DFT results

compound; system; functional; remark; E_max(proposed path) − ΣE(separately adsorbed reactants) [eV]
the reaction MoI2* + H* → MoI* + HI* on Mo(110); -; RPBE//rev-vdW-DF2; "a bond is so stretched that an adsorbate may be little more than its pieces; no saddle, and the path may rise further; the top lies below the separated reactants or products"; 1.75
reaction TiNI* + H* → TiN* + HI* on N/Ti-terminated TiN(100); -; optB88-vdW//rev-vdW-DF2; "the same calculation in rev-vdW-DF2 missed its lab check; no saddle, and the path may rise further; the top lies below the separated reactants or products"; 2.12
BH3* + Cl* → BH2* + HCl* step on the (211) surface of Rh; -; optB88-vdW//rev-vdW-DF2; "the same calculation in rev-vdW-DF2 missed its lab check; probably too high; no saddle, and the path may rise further; a reactant or product has no intact minimum"; 1.70
reaction Ru(cymene)* + O* → Ru(cyclo[C(CH(CH3)2)CHCHC(CH2)CHCH])* + OH* on Ru(0001); cymene: p-cymene; RPBE//rev-vdW-DF2; no saddle, and the path may rise further; 1.48
the reaction RhCl(CO)2* + AlI3* → AlClI3* + Rh(CO)2* on Al/Rh-terminated RhAl(110); -; optB88-vdW//rev-vdW-DF2; "the same calculation in rev-vdW-DF2 missed its lab check; close to its periodic image, so may depend on the cell's size; no saddle, as the path falls straight to the products"; 2.09
reaction acac* + HI* → Hacac* + I* on Co(0001); Hacac: acetylacetone (enol), acac: acetylacetonate; optB88-vdW//rev-vdW-DF2; "the same calculation in rev-vdW-DF2 missed its lab check; no saddle, as the path falls straight to the products"; 0.07
the reaction Mo(NH2)I* + H* → Mo(NH2)* + HI* on Mo/N-terminated β-Mo2N(001); -; r2SCAN+rVV10//rev-vdW-DF2; "the same calculation in rev-vdW-DF2 missed its lab check; the program warned about an electronic state; a much lower path may exist; no saddle, and the path may rise further"; 3.39
HCl* + O* → OH* + Cl* on the aluminum-terminated (110) surface of Al3Ti; -; optB88-vdW//rev-vdW-DF2; "the same calculation in rev-vdW-DF2 missed its lab check; a lower minimum lies just before the saddle; no saddle was found on the path; the top lies below the separated reactants or products"; -0.12
step in which adsorbed Al(CH3)3 and adsorbed RuCl2(CO)3 react to give adsorbed Al(CH3)3Cl and adsorbed RuCl(CO)3 on Al-terminated RuAl(100); -; optB88-vdW//rev-vdW-DF2; "the same calculation in rev-vdW-DF2 missed its lab check; no saddle, as the path falls straight to the products; the top lies below the separated reactants or products"; -0.08
step in which adsorbed ScBr2 and adsorbed H react to give adsorbed ScBr and adsorbed HBr on Al/Sc-terminated Al3Sc(111); -; r2SCAN+rVV10//rev-vdW-DF2; "the same calculation in rev-vdW-DF2 missed its lab check; no saddle was found on the path"; 3.06
Al(C2H5)3 + IrCl(CO)3 → Al(C2H5)3Cl + Ir(CO)3 reaction with all species adsorbed on Al/Ir-terminated IrAl(110); -; rev-vdW-DF2; "this method missed its lab check; a bond is so stretched that an adsorbate may be little more than its pieces; the barrier may be far too high, as the path may not begin at the reactant's lowest pose; no saddle was found on the path"; 0.49
reaction Ni(tmeda)Cl2* + SiH3* → Ni(tmeda)Cl* + SiH3Cl* on Ni/Si-terminated NiSi(111); tmeda: tetramethylethylenediamine; RPBE//rev-vdW-DF2; "no saddle, as the path falls straight to the products; further bonds break past the saddle"; 1.11
reaction TaI* + H* → Ta* + HI* on N-terminated ε-TaN(10-11); -; r2SCAN+rVV10//rev-vdW-DF2; "the same calculation in rev-vdW-DF2 missed its lab check; no saddle, and the path may rise further"; 3.74
step AlBr(ad) + H(ad) → HBr(ad) + Al(ad) on the W (110) facet; -; RPBE//rev-vdW-DF2; "probably too high; no saddle, and the path may rise further; the top lies below the separated reactants or products"; 2.39
surface step HI* + O* → OH* + I* over Al/Ni-terminated NiAl(110); -; r2SCAN+rVV10//rev-vdW-DF2; "the same calculation in rev-vdW-DF2 missed its lab check; no saddle, as the path falls straight to the products; the top lies below the separated reactants or products"; -0.07
the reaction Al(CH3)2* + TiI4* → Al(CH3)2I* + TiI3* on Al-terminated γ-TiAl(110); -; r2SCAN+rVV10//rev-vdW-DF2; "the same calculation in rev-vdW-DF2 missed its lab check; the energy of spin polarization is rev-vdW-DF2's; an adsorbed state has a lower form, perhaps behind a barrier; a lower minimum lies just before the saddle; no saddle, and the path may rise further; the slab's lower magnetic state isn't used; a reactant or product has no intact minimum; the top lies below the separated reactants or products"; -1.93